1. monoclinic Sr3SnSeS3 (Cm): DFT (r2SCAN) shear modulus 25 GPa, modulus of elasticity 62 GPa
2. tetragonal BaCa4Cu2N4 (P4/ncc), (100) face: DFT (r2SCAN) (remark: may be polar) specific surface energy 0.82 J m⁻²
3. triclinic (H3O)Ti2O3(HF)F3·2H2O (P-1): DFT (r2SCAN) net magnetization 0.00 μB/atom
4. cubic LiPt3 (Pm-3m): DFT (r2SCAN) weighted surface energy of the Wulff shape 1.70 J m⁻², largest {hkl} Wulff area fraction 52 %, equilibrium morphology flatness 1, particle elongation (Gibbs–Wulff construction) 1, sphericity of the Wulff shape 0.94, E_f of a 5 nm nanoparticle -0.261 eV per atom
5. Lu2YSiC (Cmcm): DFT (PBEsol) shear modulus 56 GPa, modulus of elasticity 138 GPa
6. tetragonal TlBaBiTeO6 (P4/nmm): r²SCAN+rVV10 formation energy per atom -1.70 eV per atom
7. hexagonal Cd(SH)Cl (P63mc): r²SCAN+rVV10 electron density-of-states effective mass 0.33 m0, valence-band DOS effective mass 4.66 m0, minimum interband spacing to the next-higher band over near-edge electron states 1.20 eV, m*e along the lightest axis 0.31 m0, electron effective mass in the heaviest direction 0.39 m0, energy separation between the CBM and the opposite-spin conduction band edge 0.00 eV
8. monoclinic GdTa3O9 (P21/m): PBEsol, at the ground state's structure estimated energy of the trivalent cerium 5d state below the bottom of the conduction band -0.17 eV
9. monoclinic sodium cobalt orthosilicate: r²SCAN+U oxygen evolution overpotential η 0.90 V, Gibbs free energy change for converting adsorbed OH to adsorbed O 2.13 eV, OH adsorption free energy 0.43 eV, absolute difference between 1.6 eV and the free energy change of the OH-to-O step 0.53 eV
10. SrCu2GeSe4 (Ama2): hybrid DFT (HSE06) calculated bandgap energy 1.70 eV
11. cubic lutetium sesquioxide (Lu2O3) (Ia-3): DFT (r2SCAN) ρ 9.51 g/cm³, E_hull (compound itself excluded from the hull) -601 meV/atom, cohesive energy of the solid 7.30 eV per atom [lab value: density = 9.42 g/cm³ (bcc)]
12. orthorhombic HfTi2Ir5 (Amm2): DFT (r2SCAN) volume per atom 15.2 Å3/atom
13. trigonal Sc3Fe5Co (P-3m1): DFT (r2SCAN) ρ 6.02 g/cm³, E_hull (compound itself excluded from the hull) -5 meV/atom, cohesive energy of the solid 4.69 eV per atom, electronic DOS g(EF) 0.25 per eV per atom
14. RbKTa2Te2O12 (Imm2): hybrid DFT (HSE06) calculated direct band gap 4.70 eV, ρ 5.74 g/cm³, E_hull (compound itself excluded from the hull) 0 meV/atom
15. tetragonal HgZnGeS4 (I-4): HSE06+D3 calculated direct band gap 2.92 eV, calculated band gap with SOC 2.89 eV, ρ 4.99 g/cm³, E_hull (compound itself excluded from the hull) 9 meV/atom
16. tetragonal KTlI4 (I4mm): r²SCAN+rVV10 formation energy per atom -0.79 eV per atom